## hexagonal CaGeZn [P6₃/mmc, hexagonal], neutral calcium vacancy defect (Vac_Ca), 24-atom cell
r²SCAN results
mean outward relaxation of the nearest neighbours around the defect: -0.037 Å
largest displacement of a host atom: 0.116 Å

## tetragonal Mg₂Rh₂Sr (100) surface [P4/mbm, tetragonal], 11.6 Å film
PBEsol results
WF: 3.91 eV